Task: estimate the LDA result for AlGaTeSe (space group Pm) (remark: doubtful: it includes the strain energy of another functional's geometry).
Answer: excess enthalpy over a mechanical mixture of R3m Al2TeSe and R3m Ga2TeSe -14.70 meV/atom